Formula, Space group, lab value, Functional, Remark, Net magnetic moment [μB/atom]
tetragonal bismuth mononitride, P4/nmm, -, r²SCAN+D4, -, 0.0
trigonal TlInMo2O8, P-3m1, -, DFT-r2SCAN, -, 0.0
trigonal LiSnSbSe3, P3m1, -, r²SCAN+rVV10, -, 0.0
hexagonal NaZnP, P63/mmc, -, DFT-r2SCAN, -, 0.0
monoclinic Na5Cu4O9, C2/m, -, DFT-r2SCAN, -, 0.0
tetragonal BeNiCl, P4/nmm, -, r²SCAN+rVV10, the magnetic order is undecided, 0.1
beta-GaS, P63/mmc, -, r²SCAN+D4, -, 0.0
orthorhombic Li5Fe6P6, Cmm2, -, DFT-PBEsol, -, 0.0
FeRuIr, P2/m, -, DFT-r2SCAN, -, 0.0
orthorhombic MnCoAs, Pnma, -, DFT-PBE, -, 1.0
triclinic Li5Mn4O10, P1, -, r²SCAN+U, -, 0.0
trigonal NiAl2S4, P-3m1, -, r²SCAN+rVV10, -, 0.3
orthorhombic Cr3WO8, Cmmm, -, r²SCAN+U, the magnetic order is undecided, 0.7
LiMnVO5, R3, -, r²SCAN+U, the magnetic order is undecided, 0.4
FeSi, Pm-3m, "FeSi (phase not stated): saturation moment per atom 0.1 μB (5 K, disordered alloy, per Fe atom, magnetisation measurements)", DFT-PBE, -, 0.0
orthorhombic W2Co3Be, Cmcm, -, DFT-r2SCAN, -, 0.9
hexagonal NaMn2CrO6, P63/m, -, r²SCAN+rVV10, the magnetic order is undecided, 0.0
orthorhombic V4WO13, Pmm2, -, DFT-r2SCAN, -, 0.0
monoclinic Pm4Bi2O9, Cm, -, DFT-r2SCAN, 4f moments left out, 0.0
hexagonal Os6GaB3, P-6m2, -, DFT-r2SCAN, -, 0.0
hexagonal lead(II) bromide, P-62m, -, HSEsol, -, 0.0
orthorhombic BaMgZnBi2, Pnma, -, r²SCAN+D3, -, 0.0
monoclinic WMoO6, Pc, -, DFT-r2SCAN, -, 0.0
triclinic SrY2BeO5, P-1, -, DFT-r2SCAN, -, 0.0